Calculated properties

## amorphous HfO2 with 6.7 OH per nm², C atom (bonded to 3 H and O; one of 4 alike) of intact adsorbed Hf(OMe)4, coverage 0.84 per nm²
r²SCAN+rVV10 results
remark: one small patch, and a learned potential made the glass
shortest bond length C-H: 1.09 Å
longest bond length C-H: 1.10 Å
bond length C-O: 1.41 Å
height above the adsorbate-free surface's top heavy atom: -0.4 Å

## non-crystalline MgAl2O4, reaction Mg-O + H2O → Mg-OH + H-O of one molecule with one Mg-O bond, at one 2.27 Å bond picked for a low transition state, with the attacked Mg bonded to 5 O, and the leaving O to 2 Al and 2 Mg at angles of 86°, 89° and 127° to the bond, with the molecule beside it, before it reacts
r²SCAN+rVV10 results
remark: a learned potential made the glass; other bonds change too
Bader charge of the attacked Mg: 1.69 e
Bader charge of the leaving O: -1.60 e
Bader charge of the molecule's O: -1.38 e
Bader charge of the transferred H: 0.63 e

## solution equilibrium I^- + [In(H2O)6]^3+ <=> [InI(H2O)5]^2+ + H2O with water as the solvent
r²SCAN-D4/SMD//B3LYP-D4 with 12 explicit outer waters results
remark: the same calculation in ωB97M-V/SMD missed its lab check; the method's mean absolute error on like measurements is 1.9 log units
log10 of the binding constant at 25 °C: 2.2

## the gas-phase dissociative ionization e⁻ + TeH(SiMe3) → TeH + SiMe3⁺ + 2 e⁻
B2GP-PLYP-D3(BJ)//ωB97X-D3(BJ) results
remark: not checked against measurements
thermochemical threshold energy at 0 K: 9.09 eV

## gas-phase dissociative electron attachment e⁻ + TiCl3(NHtBu) → TiCl3 + NHtBu⁻
PBE0-D3(BJ)//ωB97X-D3(BJ) results
remark: not checked against measurements
thermochemical threshold energy at 0 K: 2.64 eV

## gas-phase dissociative electron attachment e⁻ + SnH(vinyl) → Sn(vinyl) + H⁻
B2GP-PLYP-D3(BJ)//ωB97X-D3(BJ) results
remark: not checked against measurements
thermochemical threshold energy at 0 K: 2.02 eV

## zircon-type hafnium silicate, missing Si atom, charge -2, spin 1, about C2 symmetry, nucleus: Hf with 8 O at 1.98 to 2.42 Å, 2.13 Å from the atom with the most spin, mean of 2 alike
r²SCAN on HSE06 geometries results
remark: this charge is never the stable one; the isotropic part lacks core polarization
isotropic ¹⁷⁷Hf hyperfine coupling a: -0.61 MHz
axial ¹⁷⁷Hf hyperfine coupling b (A∥ = a + 2b): 0.69 MHz

## zinc-blende ZnS(110), with one H2S for each top Zn, a third of them split into SH and H, surface Zn atom (bonded to 4 S; 2.0 Å below the surface's top heavy atom; one of 6 alike)
HSE06 ΔSCF on r²SCAN+rVV10 geometries results
remark: its lab check passed, but had no case like this; the surface is metastable, as it has a lower form; its calibration, in a metal, may not carry over
core-level Zn 2p3/2 binding energy (from the vacuum level, calibrated to one measured line): 1026.70 eV

## InGaZnO4 (IGZO) (space group P2/m), F interstitial neighboring a Sn substitutional on Ga, Ga and Zn ordered in rows, charge +1, spin 1/2, about Cs symmetry, nucleus: O with 1 Ga at 1.90 Å and 2 Zn at 1.99 Å, 2.22 Å from the atom with the most spin
r²SCAN on HSE06 geometries results
quadrupole coupling eQVzz/h of ¹⁷O: -5.38 MHz
net spin on the atom (in its Voronoi cell): 0.424 electrons

## Mo(110)/amorphous Al2O3/Mo(110) stack, model's 4 O atoms bonded to three Al and one Mo in the amorphous Al2O3 in a stack
PBEsol on r²SCAN geometries results
remark: atoms' shifts narrowly missed their lab check; one small model of the interface; the stack has a lower, rebuilt form; the shift's zero is unsure by a few tenths of an eV
mean initial-state O 1s binding-energy shift (relative to the mean line 3 to 5.5 Å from the metal in the amorphous Al2O3): 0.37 eV
lowest initial-state O 1s binding-energy shift (relative to the mean line 3 to 5.5 Å from the metal in the amorphous Al2O3): 0.27 eV
highest initial-state O 1s binding-energy shift (relative to the mean line 3 to 5.5 Å from the metal in the amorphous Al2O3): 0.48 eV

## reaction cyclo[C(CH2CH3)CH2CH2CHCH]* → EtCpH* + H* on Al/Co-terminated CoAl(110), EtCpH: 1-ethylcyclopentadiene
RPBE//rev-vdW-DF2 results
remark: not checked against measurements
reaction energy (each species adsorbed separately): -0.49 eV

## amorphous oxide with a metal composition of In:Ga:Zn = 2:1:2, O atom (bonded to 3 In at 2.07 to 2.20 Å), sample 1, generated by quenching, no defect introduced
LAK on r²SCAN geometries results
remark: such values missed their lab check; a learned potential made the glass
quadrupole coupling C_Q of ¹⁷O: 3.86 MHz

## CFClI⁻ formation by electron attachment to gas-phase CFClBrI with loss of a neutral bromine atom
B2GP-PLYP-D3(BJ)//ωB97X-D3(BJ) results
remark: not checked against measurements
thermochemical threshold energy at 0 K: 0.21 eV

## elementary step Al(CH3)F2* + * → Al(CH3)F* + F* on Mo(321)
harmonic transition-state theory on RPBE//rev-vdW-DF2 results
log10 of the forward rate constant in s⁻¹ (200 °C): 11.0
log10 of the forward rate constant in s⁻¹ (300 °C): 11.4
log10 of the forward rate constant in s⁻¹ (400 °C): 11.6
log10 of the backward rate constant in s⁻¹ (300 °C, per site at unit coverages): 8.4
log10 of the reaction probability per collision from the gas (300 °C): 0.0

## 4H-silicon carbide (space group P63mc), N substitutional on C neighboring a C-on-Si antisite defect, 4H polytype, charge +1, Cs symmetry, local vibrational mode: the 2nd highest of 3
DFT-r2SCAN results
remark: may lie within the host's longitudinal optical band
isotope shift of the harmonic wavenumber (¹³C in place of ¹²C at the defect's C): -18.4 cm-1

## the gas-phase reaction Rh(hfac)(CO)2 → Rh(hfac)(CO) + CO, hfac: hexafluoroacetylacetonate
CCSD(T)//PBE0-D3(BJ) results
remark: not checked against measurements
reaction enthalpy at 298 K: 220.6 kJ/mol

## CH4/a-SiO2 with 4.1 surface Si-CH3 groups per nm², associative (non-dissociative) adsorption at 0.69 nm⁻²
RPBE-D3//r²SCAN+rVV10 results
remark: not checked against measurements; one small patch, and a learned potential made the glass
adsorption energy (negative if bound): -0.24 eV

## HF2⁻-mediated Ti–O bond scission in the TiO2 model cluster TiF3-OTi(OH)3 in water, 1 M etchant, 3 more waters treated explicitly, bond from the metal to the incoming group forms first
ωB97M-V/C-PCM//B3LYP-D4 results
remark: this method missed its lab check; includes the metal's uptake of water; the metal may hold too few waters; forms with a further bridge, which can be much lower, were left out
Gibbs energy of the reactant complex relative to the separated reactants (25 °C): -42.9 kJ/mol
Gibbs energy of the first transition state relative to the separated reactants (Ti-F forms and H transfer, 25 °C): -15.8 kJ/mol
Gibbs energy of the first intermediate relative to the separated reactants (with the bond whole and a new group other than water on the metal, 25 °C): -47.5 kJ/mol
Gibbs energy of the second transition state relative to the separated reactants (Ti-F forms and H transfer, 25 °C): -43.3 kJ/mol
Gibbs energy of the second intermediate relative to the separated reactants (with the bond whole and a new group other than water on the metal, 25 °C): -78.4 kJ/mol
Gibbs energy of the third transition state relative to the separated reactants (H transfer, 25 °C): -71.1 kJ/mol

## pristine Ru(0001), reaction CoCp(CO)2 → CoCp(CO)2* (between the inhibitors; CoCp(CO)2 = dicarbonyl(cyclopentadienyl)cobalt) at a full inhibitor layer of bis(dimethylamino)dimethylsilane (bound by SiMe2(NMe2)2 → SiC6H17N2* + ½ H2; 1.9 per nm²), cell footprint 1.57 nm², gas pressure set to 10 Pa
transition-state theory on r²SCAN+rVV10 results
remark: not checked against measurements; from a constrained structure, not a true saddle; the inhibitors move aside, over an unknown barrier; the top may be a constrained point on the way into the layer; with estimated vibrations
log10 of the prefactor of the reaction from the adsorbed state in s⁻¹ (250 °C): 12.1
log10 of the rate constant of the reaction from the adsorbed state in s⁻¹ (250 °C): 9.4

## w-AlN, single-domain (0001) epitaxial film, -2% in-plane biaxial strain
DFT (LDA) results
remark: not checked against measurements
piezoelectric constant e33: 1.30 C/m²
piezoelectric constant e31: -0.77 C/m²
piezoelectric constant e15: -0.51 C/m²
piezoelectric constant e31,f of a clamped film: -1.12 C/m²

## bare TiN(100) slab, MoOCl4 adsorbed on a full inhibitor layer of bis(dimethylamino)dimethylsilane (bound by SiMe2(NMe2)2 → SiC4H12N* + C2H6N*; 1.1 per nm²), cell footprint 1.78 nm²
optB88-vdW//r²SCAN+rVV10 results
remark: not checked against measurements
molecular adsorption energy (negative if bound): -5.00 eV

## the gas-phase dissociative electron attachment e⁻ + GeBr4 → GeBr3⁻ + Br
r²SCAN-D4//ωB97X-D3(BJ) results
remark: not checked against measurements
thermochemical threshold energy at 0 K: -0.72 eV

## Al2Lu (space group Fd-3m), Lu-on-Al antisite defect
PBEsol + dilute-defect thermodynamics with r²SCAN vibrations results
remark: not checked against measurements
log10 of the equilibrium concentration per lattice site at 400 °C (stoichiometric crystal): -10.1
log10 of the equilibrium concentration per lattice site at 400 °C (0.2 at.% excess Al): -17.4
log10 of the equilibrium concentration per lattice site at 400 °C (0.2 at.% excess Lu): -2.7

## NH2- and NH-covered beta-phase Si3N4(0001) (6.0 and 6.0 per nm², respectively), B atom (in BCl2H5HfN3; bonded to 2 N and 2 Cl) of the adsorbed product of the step Hf-N-H* + BCl3 → Hf-N-BCl2* + HCl (earlier: HfCl4 binds at N-H and loses Cl as HCl, then NH3 replaces the grafted group's Cl with NH2, releasing HCl (three times)), 0.67 nm⁻² coverage
r²SCAN on r²SCAN+rVV10 geometries results
remark: the product may have lower forms
Bader charge of B (ground state): 2.13 e
Bader charge of B (with the core hole, counting its charge): 1.00 e
adsorbate's gain of Bader electrons with the core hole (which overstates the charge transfer): 0.18